Compound, Symmetry, Theory, Result
SnRe3As6, "Cmce, #64", r²SCANh, net magnetic moment 0.00 μB per atom
MnMgBr4, "R-3m, #166", r²SCAN+U+rVV10, hole mass in the lightest direction 1.56 mₑ; holes' distance to the next band at their edge 0.00 eV
Lu2RbF7, "Cmmm, #65", DFT (r2SCAN), "electronic permittivity 2.28; lowest optical vibration at Γ 70 cm⁻¹; highest vibration at Γ, with the longitudinal shift 504 cm⁻¹"
SnICl, "P63mc, #186", r²SCAN+rVV10, net magnetic moment 0.00 μB per atom
Sn2F, P-3m1, r²SCAN+rVV10, density 5.70 g/cm³; energy above competing phases 140 meV/atom; cohesive energy 3.69 eV/atom; states at Fermi level 0.03 per eV per atom
ZnBeF4, Cmcm, DFT (r2SCAN), net magnetic moment 0.00 μB per atom
BiBa2I, "R-3m, #166", r²SCAN+rVV10, formation energy -1.58 eV per atom
KCs2AsO4, "Imm2, #44", "r²SCAN, of the electrons alone, at long wavelengths", refractive index 1.602; birefringence 0.013